We ran DFT-r2SCAN on Co3 Fe13 [P4/mmm] and found that its formation enthalpy is -0.10 eV atom⁻¹.